Calculated properties

With the study of a defect in DD-RSH-CAM (with r2SCAN's lattice and size correction), we obtain for Cu on Zn's site in Cs2MgZn2Te4 [Ibam] a donor level below the CBM (DD-RSH-CAM) of 3.56 eV, a DD-RSH-CAM acceptor ionisation energy of the defect, measured from the valence band edge of 1.48 eV and a min(E$_{T}$ − E$_{V}$, E$_{C}$ − E$_{T}$) for the deepest defect level in DD-RSH-CAM of 1.48 eV.
With the study of a defect in DD-RSH-CAM (on r2SCAN+rVV10's structures), we obtain for Cl vacancy in Cd3AsCl3 [Pnma] a donor level below the CBM (DD-RSH-CAM) of 0.76 eV, a DD-RSH-CAM acceptor ionisation energy of the defect, measured from the valence band edge of 2.45 eV and a distance of the deepest anion-vacancy transition level from the closest band edge in DD-RSH-CAM of 0.76 eV.
With the study of a defect in DD-RSH-CAM (with r2SCAN+rVV10's lattice and size correction), we obtain for a Te vacancy in Na$_{2}$CdTe$_{2}$ [Ibam, No. 72] a donor level below the CBM (DD-RSH-CAM) of 1.66 eV and a distance of the deepest anion-vacancy transition level from the closest band edge in DD-RSH-CAM of 1.15 eV.
Calculations on a substitutional N impurity at the O site in (COS)(CO$_{2}$)$_{7}$ [P1, No. 1] with the study of a defect in DD-RSH-CAM (with r2SCAN+rVV10's lattice and size correction) yield a donor level below the CBM (DD-RSH-CAM) of 6.73 eV, a DD-RSH-CAM acceptor ionisation energy of the defect, measured from the valence band edge of 5.07 eV and a min(E$_{T}$ − E$_{V}$, E$_{C}$ − E$_{T}$) for the deepest defect level in DD-RSH-CAM of 4.94 eV.